Computed values

formula & case & method & remark & ¹⁷O quadrupole coupling C_Q (eQV_zz/h) [MHz] & quadrupole asymmetry parameter η \\
\hline
low-density a-InGaZnO$_4$ (ρ = 5.24 g/cm³) & O atom (bonded to 3 In and 1 Ga; to 1 In, 1 Ga and 1 Zn without the defect; 3.68 Å from the defect) at interstitial H (charge -1; as a hydroxyl; nearest metals Zn at 2.6 Å, In at 2.7 Å, In at 2.7 Å, Ga at 3.0 Å and Ga at 3.3 Å) & r2SCAN & such values missed their lab check; a learned potential made the glass; metals trap two of the electrons, and in HSE06 such forms are almost never as stable as charge +1; includes a lasting rearrangement of the glass & -3.06 & 0.89 \\